Simulation summary

We ran DFT (r2SCAN) on rhombohedral WRb3O3F3 (space group R3, rhombohedral) and found that its me* is 3.80 m₀.
We ran r2SCAN+rVV10 on KLuBeSe3 (space group Cmcm) and found that its average Bader charge of K is 0.82 e, its average Bader charge of Lu is 1.91 e, its average Bader charge of Be is 1.62 e and its average Bader charge of Se is -1.45 e.
We ran DFT (r2SCAN) on tetragonal Al4Cr (space group I4/m, tetragonal) and found that its elastic stiffness C16 is 5.7 GPa.
When hexagonal AlSc6Te2 (space group P-62m, hexagonal) is calculated with DFT (r2SCAN), the volume per atom is 22.9 Å3/atom.
We ran DFT (r2SCAN) on tetragonal SnRa2O4 (space group I4/mmm, tetragonal) and found that its me* is 0.33 m₀.
When tokyoite (Ba2MnV2O9H) is calculated with r2SCAN+U, the principal EFG component Vzz at the Mn site is -3.90 ×10²¹ V/m², the Mn-site field-gradient asymmetry parameter is 0.37, the Mn quadrupolar coupling constant CQ (absolute value) is 31.1 MHz, the maximum manganese nuclear quadrupole resonance (NQR) frequency is 9.10 MHz, the principal EFG component Vzz at the H site is 2.77 ×10²¹ V/m² and the H-site field-gradient asymmetry parameter is 0.05.
We ran DFT (r2SCAN) on orthorhombic RhNi4Y (space group Cmmm, orthorhombic) and found that its magnetization is 0.30 T and its spin polarisation at the Fermi level is -36 %.
We ran DFT (r2SCAN) on orthorhombic AlHf2Si3 (space group Amm2, orthorhombic) and found that its volume per atom is 16.5 Å3/atom.